Calculations on AlNiMo (space group No. 74) with r2SCAN yield an electrical resistivity at 300 K of 34 μΩ·cm. With PBEsol, we obtain for Pd2Mo (space group No. 166) an electrical resistivity at 300 K of 17 μΩ·cm. With PBEsol, we obtain for InRhLi2 (space group No. 216) (lattice fixed to that of Li2AgIn) an electrical resistivity at 300 K of 10 μΩ·cm. Calculations on Cu7Ge (space group No. 225) with r2SCAN yield an electrical resistivity at 300 K of 6 μΩ·cm. With PBEsol, we obtain for NbTa2CN2 (space group No. 8) an electrical resistivity at 300 K of 21 μΩ·cm. With PBEsol, we obtain for Al4ZrSc (space group No. 216) an electrical resistivity at 300 K of 18 μΩ·cm. Calculations on AlRh3Y2 (space group No. 166) with PBEsol yield an electrical resistivity at 300 K of 19 μΩ·cm. Calculations on MgLaRhGe2 (space group I-4m2) with r2SCAN yield an electrical resistivity at 300 K of 27 μΩ·cm. With PBEsol, we obtain for Ti2HfN (space group No. 65) an electrical resistivity at 300 K of 18 μΩ·cm. With PBEsol, we obtain for ZrV4W (space group F-43m) (on the lattice of TiV4W) an electrical resistivity at 300 K of 98 μΩ·cm. With PBEsol, we obtain for Ba2Ag3P (space group Pmm2) an electrical resistivity at 300 K of 33 μΩ·cm. With PBEsol, we obtain for Sn2Al3RuSc3 (space group No. 189) (remark: doubtful) an electrical resistivity at 300 K of 60 μΩ·cm.